With HISS, we obtain for the Cl-for-O substitution in amorphous In-Zn oxide with 1 In to every 2 Zn (site-averaged value) (remark: a learned potential made the glass; not checked against measurements; the sites that gave a value needn't be typical) an O vacancy filling energy relative to ½Cl₂ (q = 0 empty, q = +1 filled, E_F at the CBM, negative if exothermic) of -1.67 eV and an O vacancy filling energy relative to ½Cl₂ (q = +2 empty, q = +1 filled, E_F at the CBM, negative if exothermic) of -2.29 eV.

Calculations on the bcc Mo(110) / 28.3 O atoms per nm² / bcc W(110) junction (stacking listed from the bottom, up to 0.3% strain, close-packed rows aligned) with r2SCAN (remark: this method missed its lab check; an idealized interface; the parted faces rebuild) yield a work of separation at the weakest cut of 0.88 J m-2.

With transition-state theory on HSE06-D3(BJ)//r2SCAN+rVV10, we obtain for the reaction O-H* + MoO2Cl2 → O-MoO2Cl* + HCl at a full inhibitor layer of HCOOH (bound by HCOOH + OH* → CHO2* + H2O; 4.5 per nm²), less one molecule per cell, on a-Al₂O₃ with an OH site density of 7.2 sites/nm² (1.11 nm² supercell, gas pressure 10 Pa) (remark: not checked against measurements; an unconfirmed saddle; one patch of a glass that a learned potential made; the slab has a lower form; with estimated vibrations) a log₁₀ of the net reaction rate per surface site (s⁻¹) at 250 °C, side reactions ignored of -3.5, a log₁₀ of the net reaction rate per surface site (s⁻¹) at 400 °C, side reactions ignored of -2.8 and a log₁₀ of the net reaction rate per surface site (s⁻¹) at 550 °C, side reactions ignored of -2.3.

With rev-vdW-DF2, we obtain for adsorbed C₂H₄ on Rh(111) with preadsorbed CH₃C at 6.0 per nm² (1.01 nm² of surface per periodic cell) a total net Bader charge summed over the adsorbate atoms of -0.09 e, a ΔWF on adsorption of -0.13 eV and a highest adsorbate normal-mode frequency (harmonic approximation) of 3135 cm^-1.

With r2SCAN, we obtain for wurtzite Zn0.67Mg0.33O with Sr on 4.17% of the cation sites (stress-free, one quasi-random Zn30Mg16Sr2O48 cell, single domain) (remark: the same calculation in r2SCAN+rVV10 missed its lab check) a piezoelectric tensor component d33 of 16.4 pm/V, a piezoelectric tensor component d31 of -7.4 pm/V, a piezoelectric tensor component d15 of -11.1 pm/V and an effective piezoelectric coefficient d33,f of a clamped film along c of 8.03 pm/V.

Calculations on nitrogen on the oxygen site in cubic Mg1 O1 (Fm3̄m) (ground-state configuration in each charge state) with HSE06 (remark: the supercell may bias an open shell's anisotropy; not checked against measurements) yield a rate of change of formation energy with (001) in-plane biaxial tensile strain at charge 0 of -44 meV/%, a dE_f/dε for uniaxial stress ∥ [110] (ε > 0 in tension, q = 0, min. over orientations) of -42 meV/% and a highest slope of formation energy vs. tensile strain among defect orientations, uniaxial stress along [110], charge 0 of 0 meV/%.

Calculations on the reaction Mg* + 2 F* + SiBr4(g) → Mg vacancy + MgFBr(g) + SiFBr3(g) at a top Mg atom (originally bonded to 5 F) on MgF₂(110) facet (simulation cell with a 1.58 nm² cross-section parallel to the surface) with rev-vdW-DF2//r2SCAN+rVV10 (remark: r2SCAN+rVV10 missed its lab check on which materials etch) yield an overall reaction energy per removed atom of 4.72 eV.

With PBE0-D3(BJ)//ωB97X-D3(BJ), we obtain for the polar dissociation of an isolated IrCl₃Br molecule to IrCl₃⁺ and Br⁻ by electron impact (remark: not checked against measurements; a ground state's spin is unsure) a thermodynamic energy threshold E_thr at 0 K of 8.00 eV.

With r2SCAN+rVV10, we obtain for (Gd, Ta)-codoped t-HfO₂ (P42/nmc) with dopants on 3.12% and 3.12% of cation sites, respectively (cell and ions relaxed to zero stress, single Hf₃₀GdTaO₆₄ SQS cell) an effective CN of Gd of 7.7, a d_mean(Gd), bond length of 2.324 angstrom, an effective CN of Hf of 6.5, a d_mean(Hf), bond length of 2.135 angstrom, an effective CN of Ta of 4.9 and a d_mean(Ta), bond length of 1.961 angstrom.

With PBEsol on HSE06 geometries, we obtain for gold on the silicon site in β-Si₃N₄ (charge 0, spin 1/2, about C1 symmetry, nucleus: N with 2 Si at 1.73 to 1.74 Å and 1 Au at 2.05 Å, 3.05 Å from the atom with the most spin) (remark: the ground state is unsure; the sign means little, as η is near 1) a ¹⁴N nuclear quadrupole coupling constant of 4.18 MHz.

Calculations on an O vacancy near the interface between amorphous Al₂O₃ and bixbyite In₂O₃(001), Al₂O₃ on top (4.8 Å into the bixbyite In2O3 from interface 2, total charge 0, reaction: the O vacancy + H2 → 2 H on its cations) with r2SCAN+rVV10 (remark: one path at one site in one model; not checked against measurements) yield an energy barrier from the initial state to the transition state of 0.63 eV, an activation energy for the reverse reaction, E_a,r of 1.38 eV and a reaction energy, ΔE of -0.75 eV.

With r2SCAN, we obtain for Zr at the fcc Cu Σ9 (221)[11̄0] symmetric tilt GB (solute coverage of one atom per 0.77 nm²) (remark: not checked against measurements) a free surface segregation energy E_seg (bulk Cu substitutional reference, as-cleaved solute site, exothermic negative) of -0.26 eV.

With r2SCAN+rVV10 + transition-state theory with a kT/h prefactor, we obtain for near-interface trivalent silicon (two N back bonds, one O back bond), Si₂N₂O on Si(001) (3.5 Å into the amorphous Si2N2O from interface 1, total charge 0, reaction: Si• + HCl → Si-Cl + H) (remark: one path at one site in one model; an end point may not be fully relaxed; more than one step, with one saddle converged; the products have a lower arrangement; not checked against measurements) a log10 of the backward rate constant in s⁻¹, including ZPE correction, at 125 °C of 10.7 and a log10 of the backward rate constant in s⁻¹, including ZPE correction, at 400 °C of 11.8.

Calculations on the gas-phase reaction BMe2(NHiPr) → BHMe2 + HN=CMe2 with r2SCAN-D4//PBE0-D3(BJ) (remark: not checked against measurements; the saddle lies below the separated products) yield a Δ‡H at 298 K (one step) of 205.9 kJ mol⁻¹.

With r2SCAN, we obtain for vacancy-compensated Ba-doped Hf₀.₅Zr₀.₅O₂ (monoclinic, P21/c) with 9.38% Ba on cation sites and 4.69% vacancies on O sites (cell and ions relaxed to zero stress, single Zr₁₅Hf₁₄Ba₃O₆₁ SQS cell) (remark: not checked against measurements) a shortest edge length of the pseudo-cubic unit cell of 5.178 angstrom, an intermediate edge length of the pseudocubic cell of 5.272 angstrom and a longest pseudocubic axis of 5.343 angstrom.

Calculations on a shorted capacitor of wurtzite Al0.67Sc0.33N (0001) between RuO2-ended SrRuO3(001) electrodes (8 cation planes thick, ordered alloy with zigzag chains of the rarer cation, cubic perovskite SrRuO3 strained to fit the film, single domain) with LDA on r2SCAN+rVV10 geometries (remark: not checked against measurements; the electrode is strained by up to 6.2%; an electrode reconstructed; an interface reacted; a band edge is near the Fermi level in r2SCAN+rVV10, so carriers may spill into the film) yield an internal electric field along the film normal (positive along the polarization) of -7.0 MV/cm.